{"formula": "tetragonal FeIn2S4", "sg": "I-42m", "xc": "r2SCAN+rVV10", "maximum spin magnetic moment on a single atom [μ_B]": 3.381}
{"formula": "tetragonal Mg3BN3", "sg": "P4/mmm", "case": "sodium substitutional on magnesium (NaMg) (5-fold site), 1 of 24 replaced", "xc": "r²SCAN", "maximum spin magnetic moment on a single atom [μ_B]": 0.177}